DFT results

At the DFT-r2SCAN level, NaEuTl2 (Fm-3m) shows a nearest neighbours (Eu–Tl) of 3.33 Å and a nearest neighbours (Na–Tl) of 3.33 Å.
At the r2SCAN+rVV10 level, TcC3O3Cl (I-43m) shows a nearest neighbours (C–O) of 1.15 Å, a nearest neighbours (Tc–C) of 1.89 Å and a nearest neighbours (Tc–Cl) of 2.57 Å.
At the r2SCAN+U level, Bi4Co6O19 (R3) shows a nearest neighbours (Co–O) of 1.80 Å and a nearest neighbours (Bi–O) of 2.37 Å.
At the r2SCAN+rVV10 level, Ca4Al2(CO3)(OH)12·5H2O (P1) shows a nearest neighbours (H–O) of 0.96 Å, a nearest neighbours (C–O) of 1.28 Å, a nearest neighbours (Al–O) of 1.89 Å and a nearest neighbours (Ca–O) of 2.33 Å.
At the DFT-r2SCAN level, CaMgGa2 (Pnma) shows a nearest neighbours (Ga–Ga) of 2.49 Å, a nearest neighbours (Mg–Ga) of 2.71 Å and a nearest neighbours (Ca–Ga) of 3.21 Å.
At the DFT-r2SCAN level, Na3Ca2SbO6 (Fddd) shows a nearest neighbours (Sb–O) of 2.02 Å, a nearest neighbours (Ca–O) of 2.31 Å and a nearest neighbours (Na–O) of 2.37 Å.
According to r2SCAN+rVV10, K2Ag2SrCl6 (C2/m) has a nearest neighbours (Ag–Cl) of 2.44 Å, a nearest neighbours (Sr–Cl) of 2.86 Å and a nearest neighbours (K–Cl) of 3.07 Å.
According to DFT-r2SCAN, Y2PtGa2 (C2/m) has a nearest neighbours (Pt–Ga) of 2.53 Å, a nearest neighbours (Ga–Ga) of 2.60 Å, a nearest neighbours (Y–Ga) of 3.03 Å and a nearest neighbours (Y–Pt) of 3.05 Å.
According to DFT-r2SCAN, RaFe2OS2 (Pmmn) has a nearest neighbours (Fe–O) of 1.86 Å, a nearest neighbours (Fe–S) of 2.30 Å and a nearest neighbours (Ra–O) of 2.73 Å.
At the DFT-r2SCAN level, Sr2LuReO6 (P-1) shows a nearest neighbours (Re–O) of 1.94 Å, a nearest neighbours (Lu–O) of 2.17 Å and a nearest neighbours (Sr–O) of 2.55 Å.
According to DFT-r2SCAN, Ca2Ag3GaAl4 (P-4m2) has a nearest neighbours (Ag–Al) of 2.54 Å, a nearest neighbours (Ga–Al) of 2.62 Å and a nearest neighbours (Ca–Al) of 3.29 Å.
According to DFT-r2SCAN, RbFeNbSe3 (P21/m) has a nearest neighbours (Fe–Se) of 2.41 Å, a nearest neighbours (Nb–Se) of 2.59 Å and a nearest neighbours (Rb–Se) of 3.36 Å.
At the DFT-r2SCAN level, MgHgS2 (Cm) shows a nearest neighbours (Mg–S) of 2.44 Å and a nearest neighbours (Hg–S) of 2.56 Å.
According to r2SCAN+U, LiCuFeO4 (Imma) has a nearest neighbours (Cu–O) of 1.84 Å, a nearest neighbours (Fe–O) of 1.85 Å and a nearest neighbours (Li–O) of 1.97 Å.
At the DFT-r2SCAN level, DyIrGe2 (Immm) shows a nearest neighbours (Ir–Ge) of 2.45 Å, a nearest neighbours (Ge–Ge) of 2.46 Å, a nearest neighbours (Dy–Ge) of 2.93 Å and a nearest neighbours (Dy–Ir) of 3.16 Å.
At the DFT-r2SCAN level, HfTa4W (C2/m) shows a nearest neighbours (Ta–W) of 2.77 Å and a nearest neighbours (Hf–Ta) of 2.92 Å.